Formula & Space group & Theory & Remark & Result \\
\hline
MoN$_{16}$S$_{15}$F$_{48}$ & Cm, #8 & HSE06+D3 & - & magnetic moment per atom 0.00 μ_B/atom \\
Tl$_2$Sm & Cmmm, #65 & RPBE & +2.02 eV on another face & DFT-RPBE ΔΔE_ads(H − S) 1.74 eV \\